We ran a mean-field microkinetic model on optB88-vdW//rev-vdW-DF2 (worse than guessing on published processes) on rhodium thermal ALD on Rh(100), metal precursor [RhCl(CO)₂]2, co-reactant O₂ (doses: 10 Pa for 2 s then 100 Pa for 10 s, with 5 s purges) (remark: this model missed its lab check; the model has no sink for the precursor's carbon, so any that stays limits growth; saturation is unsure, as dense layers rebuild the surface) and found that its lower bound of the atomic layer deposition temperature window, scanned over 50–400 °C is 200 °C.